| Crystal | Space group | Case | Method | Remark | Result |
|---|---|---|---|---|---|
| HfZr2Pt2NiAl3 | Ima2 | - | SevenNet-l3i5 (machine-learned potential) | doubtful: the cells may differ in a second way, such as a distortion that only some of them made, so their differences needn't come from the stated change | ΔE relative to the Amm2 configuration -5.914 meV/atom |
| monoclinic La<sub>4</sub>VP<sub>2</sub>Se | P2/m, No. 10 | - | MACE-MPA-0 (machine-learned potential) | not the ground state | enthalpy of formation -0.99 eV/atom |
| monoclinic BaMgAg<sub>2</sub>Au<sub>3</sub> | C2, No. 5 | - | r2SCAN | - | enthalpy of formation -0.45 eV/atom |
| C2H8N6NiS2 | P21/c | at 4 GPa | DD-r2SCANH | - | calculated electronic band gap 4.50 eV |
| tetragonal ordered InP<sub>0.25</sub>Sb<sub>0.75</sub> | I-42m, No. 121 | - | r2SCAN | - | elastic modulus C<sub>33</sub> 70.85 GPa; elastic modulus C<sub>44</sub> 32.99 GPa; Poisson's ratio (Voigt–Reuss–Hill average) 0.280; Vickers hardness (empirical model) 3.799 GPa; longitudinal wave velocity of the polycrystalline aggregate 3.886 km/s; polycrystalline shear wave velocity 2.148 km/s |
| Pb4SiGe3 | R3m | - | r2SCAN | - | electronic density of states near the Fermi level (within about 0.2 eV) 0.362 states/eV per atom |
| tetragonal Ni<sub>6</sub>IrPt | P4/mmm, No. 123 | - | TM | - | net spin moment 0.66 μB per atom |
| orthorhombic Ti<sub>5</sub>TaRu<sub>6</sub> | Cmmm, No. 65 | -2% biaxial strain in the (100) plane | PBEsol | - | electronic density of states near the Fermi level (within about 0.4 eV) 0.473 states/eV per atom; strain energy per atom 16.91 meV/atom; mean in-plane stress σ<sub>∥</sub> (positive = tensile) -9.367 GPa |
| rhombohedral In<sub>3</sub>Se<sub>4</sub> | R-3m, No. 166 | - | r2SCAN+D4+SOC | doubtful: it includes the strain energy of another functional's geometry | enthalpy of formation -0.66 eV/atom |
| rhombohedral Hf<sub>3</sub>Nb<sub>2</sub>O<sub>10</sub> | R-3m, No. 166 | - | OFR2 | doubtful: it includes the strain energy of another functional's geometry | enthalpy of formation -3.14 eV/atom |
| WMn2Zn | P4/mmm | - | PBEsol | - | longitudinal wave velocity of the polycrystalline aggregate 5.444 km/s; polycrystalline shear wave velocity 2.957 km/s; Debye temperature from elastic constants 422.6 K |
| rhombohedral Fe<sub>3</sub>Cu<sub>2</sub> | R-3m, No. 166 | - | r2SCAN | not the ground state | calculated electronic band gap 0.00 eV |